* SrIrF6 (R-3): r2SCAN band gap pressure coefficient -15.8 meV/GPa, theoretical bandgap volume deformation potential αV 0.20 eV, theoretical aV (lowest direct gap) 0.26 eV, fractional change in magnetic moment per fractional change in volume 0.01, modulus of hydrostatic compression 12.7 GPa
* Ba3Ga2As4 (C2/c): r2SCAN+rVV10 band gap pressure coefficient -2.8 meV/GPa, theoretical bandgap volume deformation potential αV 0.12 eV, modulus of hydrostatic compression 42.2 GPa
* TlHg5Cl11 (C2/m): r2SCAN+rVV10 band gap pressure coefficient -111 meV/GPa, theoretical bandgap volume deformation potential αV 2.05 eV, theoretical aV (lowest direct gap) 1.25 eV, modulus of hydrostatic compression 18.4 GPa
* orthorhombic CaGe2O5: r2SCAN band gap pressure coefficient 63.4 meV/GPa, theoretical bandgap volume deformation potential αV -10.3 eV, theoretical aV (lowest direct gap) -10.6 eV, modulus of hydrostatic compression 162 GPa
* KTcCl3 (C2/c): r2SCAN+rVV10 band gap pressure coefficient -81.3 meV/GPa, theoretical bandgap volume deformation potential αV 1.68 eV, theoretical aV (lowest direct gap) 1.68 eV, modulus of hydrostatic compression 20.7 GPa
* CaLaCuTeS2 (Cmcm): r2SCAN+rVV10 band gap pressure coefficient 18.4 meV/GPa, theoretical bandgap volume deformation potential αV -0.77 eV, theoretical aV (lowest direct gap) -0.77 eV, modulus of hydrostatic compression 42.1 GPa
* Ba2SmNbO6 (barium samarium niobate) (Fm-3m): r2SCAN (remark: 4f levels left out) band gap pressure coefficient 17.9 meV/GPa, theoretical bandgap volume deformation potential αV -2.59 eV, theoretical aV (lowest direct gap) -2.51 eV, modulus of hydrostatic compression 145 GPa
* PbGa2O4 (Ama2): r2SCAN band gap pressure coefficient -32.8 meV/GPa, theoretical bandgap volume deformation potential αV 2.18 eV, theoretical aV (lowest direct gap) 2.01 eV, modulus of hydrostatic compression 66.4 GPa